r2SCAN molecular dynamics run on clean Pt(111), one impact of a neutral 6.8 eV Xe atom, incident at 45° from the normal, on a line that passes 0.97 Å from Pt at the top and 1.34 Å from Pt at the top, slab at 0 K (remark: not checked against measurements; one trajectory, not a mean) finished: kinetic energy of the scattered Xe = 3.85 eV, E_f/Ei of the scattered Xe = 56.6 %, off-normal exit angle of the reflected Xe projectile = 52 degrees, Xe scattering angle on reflection (0 = undeflected) = 84 degrees